First-principles data

Calculations on C in place of one Ni atom 0.7 Å below the Ni-terminated δ-Ni2Si(100) surface (axes b < a < c, C relaxes off the site) with BEEF-vdW on rescaled rev-vdW-DF2 geometries (remark: the same calculation in rev-vdW-DF2 missed its lab check on pure metals; the clean slab may be magnetic) yield a C-for-Ni replacement energy (reservoirs: gaseous CH$_4$ minus 2 H$_2$, ferromagnetic bulk Ni) of 3.81 eV.
Calculations on a substitutional titanium impurity on a host site 0.7 Å below the stepped (211) face of rhodium with r²SCAN+rVV10 on rescaled rev-vdW-DF2 geometries (remark: the same calculation in rev-vdW-DF2 missed its lab check on pure metals; the slab may have a lower magnetic state) yield a substitution energy of Ti for Rh relative to bulk Ti and bulk Rh of -2.62 eV and an impurity segregation energy, E(this site) − E(same site type 4.5 Å deep) of -0.25 eV.
With RPBE on rescaled rev-vdW-DF2 geometries, we obtain for Al-terminated RuAl(100) with one Ru atom 4.3 Å below the surface replaced by W (remark: the same calculation in rev-vdW-DF2 missed its lab check on pure metals) a substitution energy of W for Ru relative to bulk W and bulk Ru of 1.26 eV.
With BEEF-vdW on rescaled rev-vdW-DF2 geometries, we obtain for a substitutional gallium impurity on a host site 0.7 Å below the stepped (321) face of molybdenum (remark: the same calculation in rev-vdW-DF2 missed its lab check on pure metals) an energy change on replacing one molybdenum atom with gallium drawn from gaseous GaH$_3$ less 3/2 H$_2$, the removed atom going to solid molybdenum of -2.59 eV and an impurity segregation energy, E(this site) − E(same site type 4.0 Å deep) of -1.21 eV.
Calculations on the Si_Mo antisite 4.1 Å below the Si-terminated Mo$_3$Si(110) surface with rev-vdW-DF2 (remark: this method missed its lab check on pure metals) yield a substitution energy of Si for Mo relative to bulk Si and bulk Mo of 1.06 eV.
With RPBE on rescaled rev-vdW-DF2 geometries, we obtain for one tin atom incorporated on the iridium sublattice of IrAl at 4.4 Å below the Al/Ir-terminated (110) face (remark: the same calculation in rev-vdW-DF2 missed its lab check on pure metals) a substitution energy referenced to solid α-Sn and solid Ir of 4.00 eV.
Calculations on substitutional Ta on one Si site 2.7 Å below the Si-terminated IrSi(011) surface (axis convention b < a < c) with r²SCAN+rVV10 on rescaled rev-vdW-DF2 geometries (remark: the same calculation in rev-vdW-DF2 missed its lab check on pure metals; a whole plane shifted sideways, so it may depend on the slab's size) yield a substitution energy of Ta for Si relative to bulk Ta and bulk Si of 0.58 eV.
Calculations on Ag in place of one Ni atom 1.7 Å below the Ni/Si-terminated NiSi(111) surface (axes b < a < c) with BEEF-vdW on rescaled rev-vdW-DF2 geometries (remark: the same calculation in rev-vdW-DF2 missed its lab check on pure metals; metastable, as the impurity lies lower away from the site) yield a formation energy of substitutional Ag on the Ni site, referenced to solid Ag and ferromagnetic solid Ni of 2.20 eV and an impurity segregation energy, E(this site) − E(same site type 4.0 Å deep) of -0.29 eV.
Calculations on substitutional B at a site 4.1 Å below the Cu(111) surface with rev-vdW-DF2 (remark: this method missed its lab check on pure metals) yield an energy change on replacing one copper atom with boron drawn from gaseous BH$_3$ less 3/2 H$_2$, the removed atom going to solid copper of 0.72 eV.
With rev-vdW-DF2, we obtain for Mo substituting for one Ir atom in the first layer of the Ir(100) surface (remark: this method missed its lab check on pure metals; the real surface reconstructs, unlike this one) a substitution energy of Mo for Ir relative to bulk Mo and bulk Ir of -0.52 eV and an impurity segregation energy, E(this site) − E(same site type 3.8 Å deep) of 0.45 eV.
With BEEF-vdW on rescaled rev-vdW-DF2 geometries, we obtain for Si-terminated TaSi$_2$(10$\bar{1}$2) with one Ta atom 1.2 Å below the surface replaced by Hf (remark: the same calculation in rev-vdW-DF2 missed its lab check on pure metals) a substitution energy of Hf for Ta relative to bulk Hf and bulk Ta of -0.31 eV and an impurity segregation energy, E(this site) − E(same site type 4.2 Å deep) of -0.37 eV.
With rev-vdW-DF2, we obtain for Mo in place of one Si atom 5.4 Å below the Si-terminated C49-TiSi2(021) surface (axes a < c < b) (remark: this method missed its lab check on pure metals; the real surface would probably be partly covered by its own adatoms) a substitution energy of Mo for Si relative to bulk Mo and bulk Si of 1.52 eV.
With r²SCAN+rVV10 on rescaled rev-vdW-DF2 geometries, we obtain for Si-terminated CoSi$_2$(111) with one Co atom 3.8 Å below the surface replaced by Sn (remark: the same calculation in rev-vdW-DF2 missed its lab check on pure metals; the thin clean slab is slightly more stable with its upper planes slid; metastable, as a structure with a displaced host atom lies lower) a substitution energy (Sn taken from solid α-Sn, Co returned to ferromagnetic solid Co) of 3.90 eV.
With r²SCAN+rVV10 on rescaled rev-vdW-DF2 geometries, we obtain for C_Ta in ε-TaN(10$\bar{1}$1) (N termination, site depth 0.6 Å) (structural relaxation displaces carbon from the site) (remark: the same calculation in rev-vdW-DF2 missed its lab check on pure metals) a substitutional incorporation energy (C supplied by gaseous CH$_4$ minus 2 H$_2$, displaced Ta going to crystalline Ta) of 4.07 eV.
With r²SCAN+rVV10 on rescaled rev-vdW-DF2 geometries, we obtain for substitutional Zn on one Al site 1.1 Å below the Al-terminated Al$_3$Ti(110) surface (remark: the same calculation in rev-vdW-DF2 missed its lab check on pure metals) a substitution energy of Zn for Al relative to bulk Zn and bulk Al of 0.61 eV and an impurity segregation energy, E(this site) − E(same site type 4.0 Å deep) of 0.00 eV.
With r²SCAN+rVV10 on rescaled rev-vdW-DF2 geometries, we obtain for substitutional Ti on one Si site 4.4 Å below the Si-terminated (112) surface of tetragonal MoSi$_2$ (remark: the same calculation in rev-vdW-DF2 missed its lab check on pure metals) a substitution energy of Ti for Si relative to bulk Ti and bulk Si of 0.58 eV.
With RPBE on rescaled rev-vdW-DF2 geometries, we obtain for Si-terminated NiSi$_2$(111) with one Ni atom 3.8 Å below the surface replaced by Br (structural relaxation displaces bromine from the site) (remark: the same calculation in rev-vdW-DF2 missed its lab check on pure metals) a ΔE$_{sub}$ for μ(Br) = E(HBr gas) − ½ E(H$_2$ gas) and μ(Ni) = E(FM solid Ni) of 6.43 eV.
With BEEF-vdW on rescaled rev-vdW-DF2 geometries, we obtain for substitutional Hf at the Ru site 0.2 Å below the Ru/Si-terminated (110) surface of CsCl-type RuSi (remark: the same calculation in rev-vdW-DF2 missed its lab check on pure metals) a substitution energy of Hf for Ru relative to bulk Hf and bulk Ru of -0.01 eV and an impurity segregation energy, E(this site) − E(same site type 4.2 Å deep) of -1.71 eV.
Calculations on Cu in place of one Al atom 1.1 Å below the Al-terminated Al3Ta(110) surface with rev-vdW-DF2 (remark: this method missed its lab check on pure metals) yield a substitution energy of Cu for Al relative to bulk Cu and bulk Al of 0.76 eV and an impurity segregation energy, E(this site) − E(same site type 4.0 Å deep) of 0.12 eV.
With PBEsol on r²SCAN geometries, we obtain for substitutional Ti on the Ru site in amorphous Ru$_{70}$Ta$_{30}$ (averaged over the different sites) (remark: not checked against measurements; a learned potential made the glass) a substitution energy with bulk Ti and bulk Ru as reference states of -0.61 eV.
With RPBE on r²SCAN geometries, we obtain for substitutional Si on the Ti site in amorphous Ti$_{47}$N$_{33}$O$_{20}$ (averaged over the different sites) (remark: not checked against measurements; a learned potential made the glass) a substitution energy with bulk Si and bulk Ti as reference states of 2.94 eV.
Calculations on the (112) slab of tetragonal WSi$_2$ with one B atom substituted at the W site 3.1 Å below its Si-terminated surface (structural relaxation displaces boron from the site) with rev-vdW-DF2 (remark: this method missed its lab check on pure metals; a host atom moved far off its site; metastable, as the impurity lies lower away from the site) yield an energy change on replacing one tungsten atom with boron drawn from gaseous BH$_3$ less 3/2 H$_2$, the removed atom going to solid tungsten of 2.03 eV and an impurity segregation energy, E(this site) − E(same site type 5.1 Å deep) of -1.31 eV.
With RPBE on rescaled rev-vdW-DF2 geometries, we obtain for a single P-for-Si substitution 5.1 Å under the mixed Si–Ti termination of Ti$_5$Si$_3$(0001) (remark: the same calculation in rev-vdW-DF2 missed its lab check on pure metals) an energy change on replacing one silicon atom with phosphorus drawn from gaseous PH$_3$ less 3/2 H$_2$, the removed atom going to solid silicon of -0.76 eV.
Calculations on Sn in place of one Ni atom 4.2 Å below the Al/Ni-terminated NiAl(110) surface with BEEF-vdW on rescaled rev-vdW-DF2 geometries (remark: the same calculation in rev-vdW-DF2 missed its lab check on pure metals) yield a substitution energy (Sn taken from solid α-Sn, Ni returned to ferromagnetic solid Ni) of 3.67 eV.